intermetallic TaMoRu₃Co₃ (space group P-4m2, #115) / r2SCAN meta-GGA / D_calc: 12.12 g/cm3 / ⟨dNN⟩: 2.630 Å / lattice parameter a: 3.741 Å / unit-cell edge length c: 7.412 Å / mean bond length between the Mo site and its 12 nearest neighbours: 2.640 Å
intermetallic TaW₂ (space group Fd-3m, #227) / r2SCAN+rVV10 / atomic volume: 17 Å³ per atom